Simulation summary

CuRu$_4$Ti$_3$ (Pmmm, #47), at the lattice parameters of Ti$_3$Ru$_4$Al by LAK → density of states within about 0.2 eV of the Fermi level 0.656 states/eV per atom
Ag$_3$Cu$_3$Mo$_2$ (Amm2, #38), at the lattice parameters of Mo$_2$Ru$_3$Ag$_3$ by r2SCAN+SOC → density of states within about 0.2 eV of the Fermi level 0.896 states/eV per atom
BiLi$_2$RbBr$_3$Cl$_3$ (P1, #1), (100) in-plane biaxial strain of -0.5% by PBEsol → calculated smallest direct gap 3.592 eV
SnHfO$_4$ (I-4m2, #119) by mBEEF → volume 13.8 Å³ per atom
AlFe$_2$Zr$_2$ (Immm, #71), -3% uniaxial strain parallel to [100] by HSE12 → volume 15.8 Å³ per atom
Cd$_3$Zn$_2$MgSe$_3$Te$_3$ (Cm, #8) by PET-MAD-S 1.6 (machine-learned potential) → shear modulus (Hill average) 17.49 GPa, Young's modulus (Hill average) 46.24 GPa, highest zone-centre vibration of the computed cell 251.9 cm⁻¹, energy of mixing from MgCdSeTe and ZnCdSeTe in the R3m structure 1.773 meV/atom, Poisson's ratio (Hill average) 0.322, longitudinal speed of sound in a polycrystal 3.566 km/s
layered perovskite MgRb$_2$F$_4$, +1% uniaxial strain parallel to [100] by r2SCAN+D3(BJ) → volume 15.9 Å³ per atom
ZrSi2-type HfSi$_2$ by CHGNet 0.3.0 (machine-learned potential) (remark: without LO-TO splitting) → top optical phonon 367 cm⁻¹
OF$_2$ (I4$_1$/amd, #141), under 0.5 GPa pressure by DD-r2SCANH → calculated smallest direct gap 11.88 eV
CuBaGe$_3$ (I4mm, #107) by r2SCAN → density 6.563 g/cm³, mean distance to the nearest neighbour 2.710 Å, lattice constant a 4.553 Å, lattice constant c 10.22 Å, mean distance from Ge to its nearest neighbour 2.541 Å
ZnCaSr (P4/nmm, #129) by AM05 → density of states within about 0.2 eV of the Fermi level 1.177 states/eV per atom
Al$_2$TaHf (Cmmm, #65) by SCAN → density of states within about 0.2 eV of the Fermi level 0.514 states/eV per atom, mean Fermi velocity 5.396 10⁵ m/s
SnRh$_2$Ba (R-3m, #166), -1.5% uniaxial strain parallel to [0001] by HSE06 → calculated band gap 0.00 eV
ordered Hf$_{0.5}$Zr$_{0.5}$O$_2$ (P-4m2, #115), under 2.5 GPa pressure by HSE06 → calculated band gap 5.71 eV
Sn$_2$SrS$_3$ (I4/mmm, #139), at the lattice parameters of CaSn$_2$S$_3$ by HSE06 (remark: doubtful) → calculated band gap 0.25 eV
Ni6InSn5 (R32) by PBEsol → energy of formation -0.27 eV per atom